First-principles data

Compound, Symmetry, Case, Theory, V/N [Å³/atom]
GeSeS, "I-42d, no. 122", random solid solution, r2SCAN+rVV10, 25.2
FePdMnAl, "I4mm, no. 107", random solid solution, DFT (r2SCAN), 13.7